Computed values

When Pr$_3$Sb$_5$O$_{12}$ in I-43m is calculated with r2SCAN shifted to the HSE06 gap (remark: 4f levels left out), the refractive index in the long-wavelength limit is 2.09, the clamped-ion dielectric permittivity ε(∞) is 4.38, the real part of the complex refractive index at 589 nm is 2.17, the Abbe number V$_d$ is 21, the direct optical absorption onset E$_{onset}$ at 1 μm⁻¹ is 4.28 eV and the computed absorption onset relative to the band gap is 0.00 eV.
When CsAu in Cmcm is calculated with r2SCAN shifted to the HSE06 gap, the refractive index in the long-wavelength limit is 2.95, the clamped-ion dielectric permittivity ε(∞) is 8.69, the real part of the complex refractive index at 589 nm is 2.96, the long-wavelength birefringence is 0.977, the birefringence at 589 nm is 1.284 and the direct optical absorption onset E$_{onset}$ at 1 μm⁻¹ is 0.51 eV.
When YZnInTe$_3$ in Pnma is calculated with r2SCAN+rVV10 shifted to the HSE06 gap, the refractive index in the long-wavelength limit is 3.17, the clamped-ion dielectric permittivity ε(∞) is 10.0, the real part of the complex refractive index at 589 nm is 3.82, the long-wavelength birefringence is 0.075, the birefringence at 589 nm is 0.230 and the direct optical absorption onset E$_{onset}$ at 1 μm⁻¹ is 1.88 eV.
We ran r2SCAN+rVV10 shifted to the HSE06 gap on C$_8$H$_{14}$CaCl$_2$N$_6$O$_4$ in P-1 and found that its refractive index in the long-wavelength limit is 1.69, its clamped-ion dielectric permittivity ε(∞) is 2.84, its real part of the complex refractive index at 589 nm is 1.72, its long-wavelength birefringence is 0.276, its birefringence at 589 nm is 0.308 and its Abbe number V$_d$ is 28.
We ran r2SCAN shifted to the HSE06 gap on Mg$_2$ZnMoN$_4$ in I-42m and found that its refractive index in the long-wavelength limit is 2.40, its clamped-ion dielectric permittivity ε(∞) is 5.77, its real part of the complex refractive index at 589 nm is 2.52, its long-wavelength birefringence is 0.129, its birefringence at 589 nm is 0.165 and its Abbe number V$_d$ is 16.
We ran r2SCAN+rVV10 shifted to the HSE06 gap on CsHgBr in Fmmm and found that its refractive index in the long-wavelength limit is 2.02, its clamped-ion dielectric permittivity ε(∞) is 4.09, its real part of the complex refractive index at 589 nm is 2.22, its long-wavelength birefringence is 0.149, its birefringence at 589 nm is 0.384 and its direct optical absorption onset E$_{onset}$ at 1 μm⁻¹ is 2.38 eV.
When C12H12CuN12 in C2/c is calculated with r2SCAN+rVV10 shifted to the HSE06 gap, the refractive index in the long-wavelength limit is 1.84, the clamped-ion dielectric permittivity ε(∞) is 3.40, the real part of the complex refractive index at 589 nm is 1.92, the long-wavelength birefringence is 0.451, the birefringence at 589 nm is 0.577 and the direct optical absorption onset E$_{onset}$ at 1 μm⁻¹ is 2.72 eV.
When Na2Ge2S5 in Cmcm is calculated with r2SCAN shifted to the HSE06 gap, the refractive index in the long-wavelength limit is 2.13, the clamped-ion dielectric permittivity ε(∞) is 4.52, the real part of the complex refractive index at 589 nm is 2.21, the long-wavelength birefringence is 0.049, the birefringence at 589 nm is 0.061 and the Abbe number V$_d$ is 17.
We ran r2SCAN+U+rVV10 shifted to the HSE06 gap on Cs$_3$NaCr$_2$Br$_9$ in P-3m1 and found that its refractive index in the long-wavelength limit is 2.89, its clamped-ion dielectric permittivity ε(∞) is 8.33, its real part of the complex refractive index at 589 nm is 2.04, its long-wavelength birefringence is 1.640, its birefringence at 589 nm is 1.023 and its direct optical absorption onset E$_{onset}$ at 1 μm⁻¹ is 0.42 eV.
We ran r2SCAN+rVV10 shifted to the HSE06 gap on zinc-blende ZnTe and found that its refractive index in the long-wavelength limit is 2.73, its clamped-ion dielectric permittivity ε(∞) is 7.44, its real part of the complex refractive index at 589 nm is 3.00, its direct optical absorption onset E$_{onset}$ at 1 μm⁻¹ is 2.36 eV, its computed absorption onset relative to the band gap is 0.03 eV and its direct optical absorption onset E$_{onset}$ at 10 μm⁻¹ is 3.35 eV. Experiment gives it a refractive index of 3.1 (300 K, near the band gap, on its long-wavelength side) and an electronic permittivity of 7.28 (sphalerite).
We ran r2SCAN+rVV10 shifted to the HSE06 gap on Bi2O2IBr in P4mm and found that its refractive index in the long-wavelength limit is 2.55, its clamped-ion dielectric permittivity ε(∞) is 6.48, its real part of the complex refractive index at 589 nm is 2.70, its long-wavelength birefringence is 0.213, its birefringence at 589 nm is 0.259 and its direct optical absorption onset E$_{onset}$ at 1 μm⁻¹ is 2.99 eV.
We ran r2SCAN shifted to the HSE06 gap on CaY$_2$S$_4$ in Pnma and found that its refractive index in the long-wavelength limit is 2.36, its clamped-ion dielectric permittivity ε(∞) is 5.55, its real part of the complex refractive index at 589 nm is 2.48, its long-wavelength birefringence is 0.046, its birefringence at 589 nm is 0.055 and its direct optical absorption onset E$_{onset}$ at 1 μm⁻¹ is 3.37 eV.
When Y2MgSe4 in Fd-3m is calculated with r2SCAN+rVV10 shifted to the HSE06 gap, the refractive index in the long-wavelength limit is 2.38, the clamped-ion dielectric permittivity ε(∞) is 5.69, the real part of the complex refractive index at 589 nm is 2.55, the direct optical absorption onset E$_{onset}$ at 1 μm⁻¹ is 3.05 eV, the computed absorption onset relative to the band gap is 0.88 eV and the direct optical absorption onset E$_{onset}$ at 10 μm⁻¹ is 3.45 eV.
We ran r2SCAN+rVV10 shifted to the HSE06 gap on RbLa$_2$CuSe$_3$S in Cmcm and found that its refractive index in the long-wavelength limit is 2.44, its clamped-ion dielectric permittivity ε(∞) is 5.96, its real part of the complex refractive index at 589 nm is 2.65, its long-wavelength birefringence is 0.104, its birefringence at 589 nm is 0.153 and its direct optical absorption onset E$_{onset}$ at 1 μm⁻¹ is 2.80 eV.
We ran r2SCAN shifted to the HSE06 gap on Na$_3$LaEr$_2$S$_6$ in C2/m and found that its refractive index in the long-wavelength limit is 2.21, its clamped-ion dielectric permittivity ε(∞) is 4.87, its real part of the complex refractive index at 589 nm is 2.31, its long-wavelength birefringence is 0.115, its birefringence at 589 nm is 0.140 and its Abbe number V$_d$ is 16.
When SrSb$_2$Se$_4$ in Cmcm is calculated with r2SCAN+rVV10 shifted to the HSE06 gap, the refractive index in the long-wavelength limit is 4.17, the clamped-ion dielectric permittivity ε(∞) is 17.4, the real part of the complex refractive index at 589 nm is 4.43, the long-wavelength birefringence is 0.671, the birefringence at 589 nm is 0.896 and the direct optical absorption onset E$_{onset}$ at 1 μm⁻¹ is 0.75 eV.